First-principles data

* Ca6HfS8 [Fm-3m], neutral Ca vacancy, 30-atom cell: r²SCAN (remark: doubtful: the moment doesn't fit the electron count, so bands are partly filled on this k-mesh) net spin moment of the cell 1.333 μB, largest spin moment on one atom 0.136 μB
* MgHgZn4Te6 [P3m1], Au substituting for Mg, 1 in 4: r2SCAN+rVV10 (remark: doubtful: the moment doesn't fit the electron count, so bands are partly filled on this k-mesh) net spin moment of the cell 0.517 μB, largest spin moment on one atom 0.079 μB
* RbGaCr2O8 [C2/m], Sr substituting for Rb, 1 in 4: r²SCAN net spin moment of the cell 1 μB, largest spin moment on one atom 0.332 μB
* Al3In3P5Sb [Pm, monoclinic], Ru-on-In substitution (next to 4 P), 1 in 6: r²SCAN (remark: doubtful: the moment doesn't fit the electron count, so bands are partly filled on this k-mesh) net spin moment of the cell 1.222 μB, largest spin moment on one atom 0.663 μB
* Cs2TaOCl5 [I4mm], neutral O vacancy, 36-atom cell: WC (remark: doubtful: the moment doesn't fit the electron count, so bands are partly filled on this k-mesh) net spin moment of the cell 1.752 μB, largest spin moment on one atom 1.088 μB
* manganese monoselenide [Amm2, orthorhombic], Sb-on-Se substitution (5-fold site), 1 in 12: PBEsol (remark: doubtful) net spin moment of the cell 0.069 μB, largest spin moment on one atom 3.597 μB
* MgI2 [P3m1], Te substituting for I (site 3 of 6), 1 in 24: LDA (remark: doubtful: the moment doesn't fit the electron count, so bands are partly filled on this k-mesh) net spin moment of the cell 0.801 μB, largest spin moment on one atom 0.275 μB
* molybdite (molybdic oxide), Mn-on-Mo substitution, 25% Mn: r2SCAN+rVV10 net spin moment of the cell 1 μB, largest spin moment on one atom 0.854 μB
* barium indium oxide [Pmm2, orthorhombic], neutral Ba vacancy defect, 36-atom cell: r2SCAN+D4 (remark: doubtful: the moment doesn't fit the electron count, so bands are partly filled on this k-mesh) net spin moment of the cell 1.556 μB, largest spin moment on one atom 0.276 μB
* lithium permanganate [Cmcm, orthorhombic], Cr-on-Mn substitution, 25% Cr: r2SCAN+rVV10 net spin moment of the cell 1 μB, largest spin moment on one atom 0.490 μB
* rock-salt CaO [Fm-3m], As substituting for O, 1 in 16: r2SCAN+D3(BJ)-ATM net spin moment of the cell 1 μB, largest spin moment on one atom 0.465 μB
* BiTlNa2I6 [R3, rhombohedral], neutral I vacancy defect (site 1 of 2), 30-atom cell: LDA net spin moment of the cell 1 μB, largest spin moment on one atom 0.463 μB
* Cd4SSe3 [Pmn21], Sb substituting for Se (site 1 of 2), 1 in 12: r2SCAN+D3(BJ) net spin moment of the cell 1 μB, largest spin moment on one atom 0.314 μB
* cinnabar (mercury(II) sulfide) [P3221, trigonal], Re-on-Hg substitution, 1 in 12: DSH net spin moment of the cell 1 μB, largest spin moment on one atom 0.994 μB
* H4CuBO4Cl [P4/n, tetragonal], neutral Cl-on-Cu antisite, 44-atom cell: r2SCAN+D3(BJ) (remark: doubtful) net spin moment of the cell 2 μB
* hexagonal InGaO3 [P63/mmc], Ru substituting for Ga, 1 in 6: r2SCAN+rVV10 net spin moment of the cell 3.062 μB, largest spin moment on one atom 1.945 μB
* cuprous hexafluoroantimonate [Fm-3m, cubic], neutral Cu-on-Sb antisite, 32-atom cell: HSE06 net spin moment of the cell 4 μB, largest spin moment on one atom 0.867 μB
* ZrHg3S2Cl6 [P21/c, monoclinic], neutral Cl-on-S antisite, 48-atom cell: CAM-B3LYP net spin moment of the cell 1 μB, largest spin moment on one atom 0.382 μB
* Pt9Fe2V [P4/mmm, tetragonal], neutral vanadium-on-Pt antisite (site 1 of 4), 48-atom cell: r2SCAN+rVV10 (remark: doubtful) net spin moment of the cell 45.67 μB
* ordered In0.125Al0.875N [Cm, monoclinic], neutral Al vacancy defect (site 2 of 5), 32-atom cell: r²SCAN net spin moment of the cell 3 μB, largest spin moment on one atom 0.614 μB
* ordered Ba0.25Ca0.75Se [P63/mmc, hexagonal], neutral native Ca interstitial, 48-atom cell: LDA (remark: doubtful) net spin moment of the cell 0.000 μB
* CaGeTe2 [Pm, monoclinic], B-on-Ge substitution, 1 in 8: r²SCAN net spin moment of the cell 1 μB, largest spin moment on one atom 0.417 μB
* NiBa4SbO8 [Cmmm, orthorhombic], neutral O vacancy defect (next to 1 Sb), 28-atom cell: PBEsol net spin moment of the cell 1.999 μB, largest spin moment on one atom 0.825 μB
* Ca2MnSbO6 [C2/m], neutral Mn-on-Ca antisite, 40-atom cell: r2SCAN+rVV10 (remark: not the ground state) net spin moment of the cell 21 μB, largest spin moment on one atom 4.360 μB
* rutile germanium oxide, Li-on-Ge substitution, 1 in 8: LDA (remark: doubtful: the moment doesn't fit the electron count, so bands are partly filled on this k-mesh) net spin moment of the cell 2.101 μB, largest spin moment on one atom 0.191 μB
* GaS [R-3m], Cr substituting for S, 12.5% Cr: LDA net spin moment of the cell 3.933 μB, largest spin moment on one atom 3.147 μB
* SnRhZrLi [F-43m, cubic], neutral Rh vacancy defect, 32-atom cell: PBEsol net spin moment of the cell 0.969 μB, largest spin moment on one atom 0.059 μB
* 2H-MoTe2 [P63/mmc], Li substituting for Mo, 1 in 8: rVV10 (remark: doubtful: the moment doesn't fit the electron count, so bands are partly filled on this k-mesh) net spin moment of the cell 2.875 μB, largest spin moment on one atom 0.619 μB
* rhombohedral Al3NdB4O12, neutral B-on-Al antisite, 40-atom cell: PBEsol net spin moment of the cell 6 μB, largest spin moment on one atom 2.889 μB
* wolframite-type magnesium molybdate, Zr-on-Mo substitution, 25% Zr: PBEsol net spin moment of the cell 2 μB, largest spin moment on one atom 0.300 μB
* pyrite-type SiN2, As-on-Si substitution, 1 in 8: PBEsol (remark: doubtful: the moment doesn't fit the electron count, so bands are partly filled on this k-mesh) net spin moment of the cell 0.753 μB, largest spin moment on one atom 0.155 μB
* MoW4O12 [I4/mmm, tetragonal], neutral native O interstitial, 34-atom cell: r²SCAN (remark: doubtful) net spin moment of the cell 3.021 μB